With TASK on r2SCAN geometries, we obtain for Mg-doped GaAlAs2 (P-4m2, 1.4×10²¹ cm⁻³, 12.5% of Ga sites substituted) (periodically doped ordered alloy, neutral impurities, r2SCAN cell parameters from before doping, excluding SOC) (remark: not checked against measurements) an energy of the Γ valley above the CBM (undoped) of 0.159 eV, a dopant-induced change in the offset of the zone-center conduction valley from the band edge of 0.032 eV, an energy of the conduction-band valley on the Γ→M line at 0.94 of its length relative to the CB minimum, undoped host of 0.352 eV and a doping-induced change in the energy of the electron valley at 0.94 along the Γ→M line above the conduction band edge of -0.098 eV.